Formula & Space group & Case & Method & Remark & Result \\
\hline
SrCd2 (110) surface & Imma & 4.3-Å-thick slab & SOGGA & doubtful & near-Fermi-level density of states (DOS, window half-width ≈ 0.2 eV) 0.455 states/eV per atom \\
FrRhF6 & R-3 & chlorine atom occupying a fluorine lattice site (Cl_F), 1 in every 18 substituted & SCAN+rVV10 & - & M_tot per cell 6 μB; largest on-site spin moment 1.238 μB \\